DFT results

compound; space group; theory; speed of sound (shear waves, polycrystal) [km s⁻¹]; Debye temperature derived from elastic moduli [K]
Ce3 Ge4 In2 La1; Amm2; MACE-MPA-0 (machine-learned potential); 2.061; 233.7
Co1 Ta1 V1; Ima2; MACE-MPA-0 (machine-learned potential); 2.247; 310.6
Bi1 Li6 O8 Ta1; Fmm2; MACE-MPA-0 (machine-learned potential); 3.061; 465.7
ordered AlP0.8Sb0.2; Imm2; MACE-MPA-0 (machine-learned potential); 3.764; 445.3
Co2 Cu1 Ni3 Pt1; P-1; MACE-MPA-0 (machine-learned potential); 2.866; 417.6
Ag2 Ir4 Rh1; Cmcm; PET-OMat-S (machine-learned potential); 2.289; 306.8
Sr4SiGeO8; Pc; rigid-ion Morse (force field); 2.718; 365.5
Ba3 Cl4 Eu1 H4; I4mm; PET-OMat-S (machine-learned potential); 2.027; 237.1
HgZnS2; Pna21; DFT (PBEsol); 1.954; 233.3
Ba3Sr3ZrO8; C2/m; rigid-ion Morse (force field); 2.594; 319.6
Ge2 Pd1 Pt1 Si2 V6; Pm; PET-OMat-S (machine-learned potential); 2.588; 359.8
Y2Sc2GeBiTe2; P2/m; r2SCAN meta-GGA; 2.556; 280.2
ordered ZnSi0.75Ge0.25O3; R3; MACE-MPA-0 (machine-learned potential); 4.543; 722.4
Ag1 Cu2 Ni4; Amm2; EAM (force field); 2.187; 316.7
ordered SrS0.25Te0.125Se0.625; Immm; MACE-MPA-0+D3(BJ) (machine-learned potential); 2.593; 275.1
Re2WNi12; I4/m; DFT (PBEsol); 3.135; 467.0
Br7 Cs1 Lu1 Y1; Amm2; PET-OMat-S (machine-learned potential); 1.718; 172.3
Ga5N3SeS2; Pmm2; PET-OMAD-S (machine-learned potential); 3.317; 441.9
ordered MnCoSi0.25Ge0.75; Pm; PET-OMat-S (machine-learned potential); 2.890; 413.0
Br4 Ca1 Li2; C2/m; DFT (PBEsol); 1.387; 152.1
ordered AgInTe1.5Se0.5; Pc; PET-OMat-S (machine-learned potential); 1.519; 157.7
MnCoFe6Ni16; Cmmm; PET-OMat-S (machine-learned potential); 3.199; 475.9
ordered KSbS0.5TeSe0.5; P1; PET-OMat-S (machine-learned potential); 1.223; 120.4
S3 Se1 Ti5; Cm; PET-OMAD-S (machine-learned potential); 3.447; 449.4